Computed values

When Co (P63/mmc) is measured, the ordered moment is 1.72 μB (for Co, 0 K, neutron diffraction). HSE06 gives cubic Co (space group P4_132) a DOS within ~0.4 eV of EF of 0.322 states/eV per atom, a degree of spin polarisation around EF of -41.39 % and a highest spin magnetic moment among all atomic sites of 2.046 μB.

HSE06 gives Hf2MnIr2NiAl2 (space group P-4m2) (remark: without LO-TO splitting) an ω_max(Γ) of 333 cm^-1.

PBE+U predicts that monoclinic Ag2FeV3O10 (space group Pm) has a highest spin magnetic moment among all atomic sites of 4.210 μB.

r2SCAN predicts that orthorhombic MoSnS4 (space group Pmmn) (remark: doubtful: it includes the strain energy of another functional's geometry) has an E_f of -0.40 eV per atom.

PBEsol predicts that tetragonal AuCu2Al (space group P4/mmm) has a volume of 13.5 Å³/atom.

LDA predicts that AsCl3 (space group P21/c) (at 8 GPa) has a reciprocal of the direction-averaged inverse hole effective mass of 2.137 m_0.

r2SCAN predicts that trigonal Ba6NiCu (space group P-31c) has an E_f of 0.04 eV per atom.

PET-OMAD-S (machine-learned potential) predicts that rhombohedral Y6WS12 (space group R-3) has a volume of 22.4 Å³/atom.